When Ba2NbO4 (space group I4/mmm) is calculated with r²SCAN, with independent particles, the film's extinction coefficient k at 248 nm is 0.71 and the film's refractive index n at 248 nm is 2.41.